DFT results

formula & symmetry & case & method & band-gap energy of the bands employed, from HSE06 with spin-orbit coupling (SOC) [eV] \\
\hline
Cu2 Hg1 Si1 Te4 & #121 & temperature: 600, bands: hse06, carriers: holes, doping: 19 & r2SCAN's bands fitted to HSE06's (with spin-orbit coupling) & 0.76 \\
Ga2 In2 Te9 Tl2 & #81 & temperature: 600, bands: hse06, carriers: electrons, doping: 19 & r2SCAN's bands fitted to HSE06's (with spin-orbit coupling) & 1.26 \\
As1 Au3 S3 & #215 & - & r2SCAN's bands fitted to HSE06's (with spin-orbit coupling) & 1.77 \\
Mg1 Te1 & #225 & temperature: 900, bands: hse06, carriers: electrons, doping: 19 & r2SCAN's bands fitted to HSE06's (with spin-orbit coupling) & 0.77 \\
As1 Cd2 Sb1 & #29 & - & r2SCAN's bands fitted to HSE06's (with spin-orbit coupling) & 0.39 \\
Ag1 Cu1 Ge1 Mg1 Te4 & #82 & temperature: 900, bands: hse06, carriers: holes, doping: 19 & r2SCAN's bands fitted to HSE06's (with spin-orbit coupling) & 0.88 \\
KSrBiTeO6 & P21 & temperature: 300, bands: hse06, carriers: holes, doping: 19 & r2SCAN's bands fitted to HSE06's (with spin-orbit coupling) & 2.59 \\
Al1 Ga4 In1 N6 & #25 & temperature: 300, bands: hse06, carriers: holes, doping: 19 & r2SCAN's bands fitted to HSE06's (with spin-orbit coupling) & 2.43 \\